Calculated properties

Compound & System & Theory & Remark & Log10 of the net rate per site in s⁻¹, ignoring competing reactions (150 °C) & Log10 of the net rate per site in s⁻¹, ignoring competing reactions (250 °C) & Log10 of the net rate per site in s⁻¹, ignoring competing reactions (350 °C) \\
\hline
methylated amorphous SiO2 with 2.8 Si-CH3/nm² and 1.4 OH/nm² (model of SiOCH) & reaction O-[C4H12NSi]* + Ru(EtCp)(NC4H4) → O-Ru(NC4H4)* + [C4H12NSi]EtCp (Ru(EtCp)(NC4H4) = (ethylcyclopentadienyl)(pyrrolyl)ruthenium) at a full inhibitor layer of bis(dimethylamino)dimethylsilane (bound by SiMe2(NMe2)2 + H* → SiC4H12N* + C2H7N; 0.7 per nm²), 1.45 nm² slab cell, gas phase at 10 Pa & transition-state theory on optB88-vdW//r2SCAN+rVV10 & not checked against measurements; a higher saddle may lie on the way; no saddle was found; one patch of a glass that a learned potential made; the products lie above the transition state; the slab may have a lower form; with estimated vibrations & -38.8 & -30.4 & -24.8 \\